DFT results

compound; symmetry; method; minimum optical phonon frequency ω_min at the Γ point (imaginary modes negative) [1/cm]
SnWS4; P-6m2; r2SCAN+D3(BJ); -27.09